Calculated properties

PBE0-D3(BJ)//ωB97X-D3(BJ) gives the ligand redistribution Ta(C2H5)F4(g) + Zn(C2H5)2(g) → Ta(C2H5)2F3(g) + Zn(C2H5)F(g) (remark: not checked against measurements) a ΔH_rxn at 298 K of 58.6 kJ mol⁻¹.

r2SCAN+rVV10 predicts that the reaction O-H* + O-In(NMe2)2* → (O)2In(NMe2)* + HNMe2 (later ligand exchange; following O-H* + In(NMe2)3 → O-In(NMe2)2* + HNMe2; the grafted In is bonded to two O of the surface) on hydroxylated bixbyite In2O3(111) with 3.4 bridging OH/nm² (A = 1.78 nm² per surface cell) has a ΔE_ZPE of activation of -0.08 eV.

harmonic transition-state theory on RPBE//rev-vdW-DF2 predicts that the reaction Ni(Me-amd)2* → Ni(Me-amd)* + Me-amd* on Al-terminated NiAl(100) (Me-amd: N,N'-dimethylacetamidinate) has a 200 °C forward rate constant, log10(k/s⁻¹) of 9.7, a 300 °C forward rate constant, log10(k/s⁻¹) of 10.2, a 400 °C forward rate constant, log10(k/s⁻¹) of 10.5, a log10 kb (s⁻¹ per site, unit coverages) at 300 °C of 1.9 and a log10 of the reaction probability per gas-surface collision at 300 °C of 0.0.

LAK on r2SCAN geometries predicts that an O atom (bonded to 1 In and 2 Ga; 2.80 Å from the defect) at interstitial H (charge -1; as a hydroxyl; nearest metals Ga at 2.3 Å, Ga at 2.4 Å, In at 2.8 Å, In at 3.0 Å and In at 3.1 Å) in amorphous In-Ga-O with In:Ga = 3:1 (remark: such values missed their lab check; a learned potential made the glass; it may ionize in a larger cell; metals trap two of the electrons, and in HSE06 such forms are almost never as stable as charge +1) has a NQCC C_Q for ¹⁷O of -3.93 MHz.

HSE06 on r2SCAN geometries predicts that a Zn atom (neighbours O at 1.94, 1.96 and 1.98 Å; nearest metal Zn at 2.64 Å; 1.86 Å from the defect) with the most spin in its sphere at an O vacancy with one H 2.1 Å away (charge 0; as H on metal; the missing O was bonded to 1 In, 1 Ga and 2 Zn; the metals nearest to the vacant site are Zn at 1.6 Å, Zn at 1.9 Å, In at 2.2 Å, Ga at 3.0 Å and Ga at 3.5 Å) in amorphous 1:1:2 indium-gallium-zinc oxide (remark: a learned potential made the glass; it may ionize in a larger cell; this form is never the stable one in HSE06) has an integrated s spin density within the atom's PAW sphere of 0.060 electrons, a p-projected spin density integrated over the atomic PAW sphere of 0.056 electrons and a d-orbital spin population in the atom's PAW sphere of 0.007 electrons.

RPBE on rescaled r2SCAN geometries gives a single O atom inserted into amorphous W4N (one cell, most stable site, distances to neighboring W atoms 1.99, 2.02, 2.08 and 2.11 Å, without ZPE correction) (remark: not checked against measurements; a site's energy may be too low, if the glass itself settled; a most stable site has a host atom moved to another place, and a lower one may have been missed; a learned potential made the glass) a ΔE_sol per atom from triplet O2(g) at the lowest-energy site of -2.11 eV.

r2SCAN+rVV10 predicts that a short-circuited Ru(0001)/ZrO2(001)/Ru(0001) capacitor with a polar Pca2_1 film (8 cation planes thick, hcp Ru strained to fit the film, abrupt single-domain model, polarization counted from cubic fluorite, polarized from bottom to top, with one O moved from the film's outermost layer into the electrode at the top interface, one per 80 Å², neutral cell, planes counted from the interface that the polarization points away from) (remark: not checked against measurements; the electrode is strained by up to 5.5%) has an electronic density of states D(EF) in cation layer 1 of 0.056 per eV per cation, an electronic density of states D(EF) in cation layer 2 of 0.0034 per eV per cation, an electronic density of states D(EF) in cation layer 3 of 0.00020 per eV per cation, an electronic density of states D(EF) in cation layer 4 of 1.8e-05 per eV per cation, an electronic density of states D(EF) in cation layer 5 of 4.9e-05 per eV per cation and an electronic density of states D(EF) in cation layer 6 of 0.00057 per eV per cation.

LAK ΔSCF on r2SCAN geometries predicts that a Zn atom (neighbours O at 1.95, 1.99 and 2.04 Å; H at 1.64 Å; nearest metal Zn at 2.84 Å; 1.64 Å from the defect) at interstitial H (charge -1; as H on metal; nearest metals Zn at 1.6 Å, Ga at 1.8 Å, Zn at 2.4 Å, Ga at 3.0 Å and Zn at 3.1 Å) in amorphous Ga-Zn-O with Ga:Zn = 1:1 (remark: not checked against measurements; a learned potential made the glass; usually not the lowest form at this charge; without the cell's charged background, about 0.2 eV higher per unit of positive charge) has a Zn 2p chemical shift in binding energy, referenced to the average of all Zn sites in the defect-free film of -0.26 eV.

r2SCAN-D4/SMD//B3LYP-D4 gives the aqueous oxidation of the Si-B bond of SiH2(OH)-BH3⁻ (a cluster model of boron-doped silicon) by H2SO5 (3 further explicit waters, etchant at 1 mol/L, its parts already together, multistep oxidation) (remark: this method missed its lab check) a ΔG of the reactant complex vs. separated reactants (25 °C) of 2.8 kJ mol⁻¹, a Gibbs free energy of the first transition state (H transfer) relative to the separated reactants at 25 °C of 54.9 kJ mol⁻¹, a Gibbs energy at 25 °C of intermediate 1 (bond not yet cleaved) with respect to the infinitely separated reactants of -19.2 kJ mol⁻¹, a free energy of the second transition state (Si–O bond formation and hydrogen transfer) with respect to the isolated reactants at 25 °C of -13.8 kJ mol⁻¹, a ΔG(IM2) relative to isolated reactants (adduct, T = 25 °C) of -14.4 kJ mol⁻¹ and an Int3 adduct free energy vs. free reactants (25 °C) of -14.1 kJ mol⁻¹.

ωB97M-V//ωB97X-D3(BJ) predicts that the gas-phase ligand exchange Ti(CH3)2Cp2 + Zn(C2H5)2 → Ti(C2H5)(CH3)Cp2 + Zn(C2H5)(CH3) has a transmission coefficient κ (Eckart tunneling, highest TS, 100 °C) of 1, a transmission coefficient κ (Eckart tunneling, highest TS, 200 °C) of 1, a transmission coefficient κ (Eckart tunneling, highest TS, 300 °C) of 1 and a transmission coefficient κ (Eckart tunneling, highest TS, 400 °C) of 1.

hybrid DFT (HSE06) predicts that platinum replacing scandium in ScAl7N8 (Cm) (alloy with ordered site occupancies) (remark: spin-orbit coupling matters here, and is left out; less sure for a partly filled d or f shell; the host's gap may be too narrow) has an ε(2+/1+) − Ev of 1.00 eV, an Ec − ε(2+/1+) of 4.35 eV, an ε(1+/0) − Ev of 1.83 eV, an Ec − ε(1+/0) of 3.51 eV, an ε(0/1−) − Ev of 2.99 eV and an Ec − ε(0/1−) of 2.36 eV.

DFT (r2SCAN) gives vacancy-mediated bismuth diffusion in MoC (P-6m2) (Mo-site substitutional–vacancy pair, vacancy also on the Mo site) (remark: this method missed its lab check) an activation energy of diffusion at a fixed vacancy concentration of 2.23 eV.